Simulation summary

HSE06 run on SrReO3 (Pm-3m) finished: ΔHf = -2.14 eV atom⁻¹
GGA-PBE run on KInZrS4 (potassium indium zirconium sulfide) (P21/m, no. 11) finished: mean atomic volume = 27.5 Å3/atom
HSE06 run on Li2CuN (lithium copper nitride) (Pna21, no. 33) finished: theoretical band gap = 1.39 eV
r²SCAN run on Ta5B3N (Cmcm) finished: magnetic moment = 0.00 μ_B/atom
r²SCAN run on Cr2TaO6 (chromium tantalum oxide) (P42/mnm, no. 136) finished: maximum magnetic moment on an individual atom = 2.11 Bohr magnetons, Js = 0.63 T, abs((N_↑ − N_↓)/(N_↑ + N_↓)) at EF = 100 %
r2SCAN+rVV10 run on Cs2Tl4Se3 (cesium thallium selenide) (C2/m, no. 12) finished: theoretical band gap = 0.95 eV
r²SCAN run on intermetallic Tm6AuBi2 (P-62m, no. 189) (remark: 4f moments left out) finished: maximum magnetic moment on an individual atom = 0.34 Bohr magnetons, Js = 0.21 T, abs((N_↑ − N_↓)/(N_↑ + N_↓)) at EF = 16 %, energy of the lowest non-ferromagnetic order relative to the ferromagnetic state = 34 meV per magnetic atom
r²SCAN run on Sr2LuTaO6 (strontium lutetium tantalum oxide) (Fm-3m, no. 225) finished: ΔHf = -3.43 eV atom⁻¹
a study of an altermagnet's splitting in HSE06 (with r2SCAN+rVV10's k-mesh correction) run on KOs2O6H (C2, no. 5) finished: mean altermagnetic spin-splitting energy calculated with the HSE06 hybrid functional = 0.064 eV
LDA run on Ba2Hg3O4I2 (C2/m) finished: mean atomic volume = 23.0 Å3/atom
r2SCAN+rVV10 run on Cs2CrS2 (cesium chromium sulfide) (Ibam, no. 72) finished: mean atomic volume = 31.8 Å3/atom
r2SCAN+rVV10 run on Pt2GeSiTe2 (P-1) finished: mean atomic volume = 20.9 Å3/atom
r²SCAN run on CeCuSi2 (cerium copper silicide) (Cmcm, no. 63) finished: mass per unit volume = 5.98 g/cc, E_hull (compound itself excluded from the hull) = 8 meV per atom, cohesive energy = 4.92 eV atom⁻¹, N(EF) = 0.49 per eV per atom
r²SCAN run on Sr2Co2O5 (strontium cobalt oxide) (P21, no. 4) finished: ΔHf = -2.10 eV atom⁻¹
r²SCAN run on intermetallic MnRhZn2 (Fm-3m, no. 225) finished: mean atomic volume = 13.6 Å3/atom
r²SCAN run on KCuSc2S4 (potassium copper scandium sulfide) (Cmcm, no. 63) finished: mean atomic volume = 20.2 Å3/atom